Calculated properties

crystal	system	theory	remark	C_Q (e²qQ/h) of ¹⁷O [MHz]
low-density a-InGaZnO4 model with ρ = 5.24 g·cm⁻³	O atom (bonded to 1 In and 2 Ga at 1.80 to 2.13 Å), defect-free, quenched sample 1	LAK on r2SCAN geometries	such values missed their lab check; a learned potential made the glass	4.27